DFT results

formula  symmetry  case  theory  result
SrAg₃Ga₉  P1̄, triclinic  -  DFT (PBEsol)  lattice constant a 5.687 Å; lattice constant b 7.028 Å; lattice constant c 7.094 Å
SbTe  P-3m1  Cr substituting for Sb (site 3 of 3), 1 in 18  r2SCAN+D3(BJ)  lattice constant a 4.274 Å; lattice constant c 23.71 Å; mean distance from the doped site to its 3 nearest neighbours 2.827 Å; change in volume per atom -2.376 %